DFT results

PBEsol predicts that ZnCoFe [I4mm] has a D(E) averaged from about 0.2 eV below to about 0.2 eV above EF of 0.801 states/eV per atom, an average band velocity magnitude at EF of 2.906 10⁵ m/s, a spin polarization near the Fermi level of -48.94 %, a Hill shear modulus of 60.63 GPa, a Young's modulus (Voigt–Reuss–Hill average) of 161.8 GPa and a stiffness matrix element C11 of 185.7 GPa.
vdW-DF3-opt1 gives the (110) surface of ZnIrScY [F-43m] (d_slab = 9.5 Å) a D(E) averaged from about 0.2 eV below to about 0.2 eV above EF of 0.820 states/eV per atom.
r²SCAN gives substitutional gallium on the silicon site (site 7 of 8) in Si8Ge5Sn3 [Cm] (1/16 substitution) a D(E) averaged from about 0.4 eV below to about 0.4 eV above EF of 0.088 states/eV per atom.
r²SCAN predicts that Cl substituting for S (site 3 of 3) in a sheet of In2S3 (1 in 12) has an a of 3.979 Å, a unit cell dimension b of 6.475 Å, a geometric thickness (center to center of the outermost atoms) of 7.325 Å, an average distance from the impurity site to the 3 nearest atoms of 2.781 Å and a per-atom area change ΔA/A0 of 1.798 %.
r²SCAN predicts that the (101) surface of Sc3Co2Zn [P4/mmm] (5.9 Å film) has a calculated VBM–CBM gap of 0.00 eV.
LDA predicts that substitutional tin on the antimony site (site 2 of 2) in B6P3AsSb2 [Cm] (1/12 substitution) has a calculated widest gap in the density of states around EF of 0.447 eV and a calculated ε(lowest unoccupied) − ε(highest occupied) of 0.000 eV.
r²SCAN predicts that a neutral Au-on-Rh antisite in RhAu2Zn3 [P4/mmm] (24-atom cell) has an average outward breathing displacement of the defect's nearest neighbours of 0.073 Å and a maximum host-atom displacement of 0.081 Å.
PBEsol gives a neutral Al-on-Mo antisite (next to 9 Al and 3 Co) in Mo2CoAl9 [P1] (36-atom cell, from the pure elements) a formation enthalpy of -0.01 eV.
r²SCAN+rVV10 predicts that substitutional arsenic on the antimony site (5-fold site) in Ni4PtLa2Sb3 [C222] (1/9 substitution) has a ΔE_sub of -0.64 eV.
r²SCAN predicts that AgCo2Ir [R-3m] has a magnetic moment of 0.96 μB per atom.
r²SCAN predicts that the neutral tantalum vacancy (site 3 of 3) in Mo6Ta5Zr [C2/m] (supercell size: 24 atoms) has an average outward breathing displacement of the defect's nearest neighbours of -0.040 Å and a maximum host-atom displacement of 0.078 Å.
PBEsol gives substitutional silver on the mercury site (site 1 of 3) in wattersite Hg5CrO6 (1/10 substitution) a calculated ε(lowest unoccupied) − ε(highest occupied) of 0.000 eV.
Experiment gives VSi2 (P6222) a work function of 3.2 eV (298 K). rev-vdW-DF2 predicts that the (11-20) surface of C40 VSi2 [P6222] (d_slab = 9.8 Å) has an E_vac − EF of 4.53 eV.
PBEsol gives the (11-20) surface of BeSrSbH [P3m1] (d_slab = 8.4 Å) an ionization potential of 4.40 eV.
r²SCAN gives the (110) surface of La2Mg [P4/mmm] (d_slab = 5.3 Å) an E_vac − EF of 3.07 eV.
r²SCAN+rVV10 predicts that substitutional arsenic on the selenium site (next to 1 Mo and 2 Ti) in a sheet of MoTiSe4 (doped with 12.5% arsenic) (remark: doubtful) has an E_vac − EF of 5.62 eV.
PBEsol+U gives the (100) surface of GdNi4As2 [P42/mnm] (10.8 Å film) a D(E) averaged from about 0.2 eV below to about 0.2 eV above EF of 0.965 states/eV per atom, a spin polarization near the Fermi level of 1.28 % and a maximum atom-resolved spin moment of 6.938 μB.
AM05 gives Zn8S3Te5 [Pm] a calculated widest gap in the density of states around EF of 0.524 eV and a calculated ε(lowest unoccupied) − ε(highest occupied) of 0.524 eV.
LDA predicts that neutral interstitial germanium in Sc3Ge4 [Cmcm] (Ge-rich limit, 42-atom supercell) (remark: doubtful: it includes the strain energy of another functional's geometry) has a formation enthalpy of 0.91 eV.
LDA gives Pb2SBr2 [Cmcm] a me* of 0.32 m_e.
r²SCAN predicts that the (110) surface of MnRhCoZn [F-43m] (6.1 Å film) (remark: doubtful) has an E_vac − EF of 4.53 eV.
r²SCAN gives the (001) surface of AlAg2 [P4/nmm] (d_slab = 12.0 Å) a surface energy of 1.31 J/m^2.
HSE12s predicts that the (001) surface of BaZnSn2 [Cmcm] (7.1 Å film) has a calculated VBM–CBM gap of 0.00 eV.
DD-r²SCANH gives the neutral oxygen vacancy (2-fold site) in MgC2O4 [P21/c] (supercell size: 28 atoms) (remark: doubtful) a calculated widest gap in the density of states around EF of 5.264 eV.